Simulation summary

## AlN5P2Zn [Cm, #8]
HSE results
calculated band gap: 4.01 eV